DFT results

WAs2 (C2/m), (20-1) surface by r2SCAN → work function 5.09 eV
cobalt gallium sulfide CoGa2S4 (I-4) by r2SCAN → largest atomic moment 2.34 μB, magnetisation 0.00 T, lead of parallel spins over the best other order -9 meV per magnetic atom
strontium tin phosphide SrSnP (P4/nmm) by r²SCAN, intrinsic part, bands filled at 300 K → spin Hall conductivity in r2SCAN 36 ħ/e S/cm, spin Hall conductivity in r2SCAN with the spin along its own flow 41 ħ/e S/cm
Sr2Cu15Zn2 intermetallic (R-3m) by r2SCAN → bulk modulus 101 GPa